[DFT-LDA] PbCaZrTiO6 (space group I-4, No. 82) (remark: doubtful: the cell and its end members may not have kept one structure): excess enthalpy over a mechanical mixture of I-42m PbCaTi2O6 and I-42m PbCaZr2O6 = 5.233 meV per atom